Computed values

According to r²SCAN+rVV10, GeTe2 (space group I-42d) has a DOS-weighted average of E − E_VBM over occupied Te 5p states of -2.44 eV.
According to r²SCAN+rVV10, In5BrCl4 (space group I4/m) has a DOS-weighted average of E − E_VBM over occupied Cl 3p states of -3.84 eV.
According to r²SCAN+rVV10, Cs4TlI5 (space group I4) has a DOS-weighted average of E − E_VBM over occupied I 5p states of -0.78 eV.
At the r²SCAN+rVV10 level, RbKSiSeS2 (space group C2/m) shows a DOS-weighted average of E − E_VBM over occupied Se 4p states of -1.13 eV, a 3p-projected electron count per S site in the occupied bands of 4.9 and a DOS-weighted average of E − E_VBM over occupied S 3p states of -2.20 eV.
According to r²SCAN+rVV10, Ge3Se2I2 (space group C2/m) has a DOS-weighted average of E − E_VBM over occupied I 5p states of -2.90 eV.
At the r²SCAN+rVV10 level, AuSbS2 (space group P-1) shows a DOS-weighted average of E − E_VBM over occupied S 3p states of -2.94 eV.
At the r²SCAN level, CuZn2AlSe4 (space group I-42m) shows a DOS-weighted average of E − E_VBM over occupied Se 4p states of -3.39 eV.
According to r²SCAN, Ag2Bi2SeS3 (space group Imm2) has a DOS-weighted average of E − E_VBM over occupied Se 4p states of -3.08 eV, a 3p-projected electron count per S site in the occupied bands of 4.8 and a DOS-weighted average of E − E_VBM over occupied S 3p states of -3.22 eV.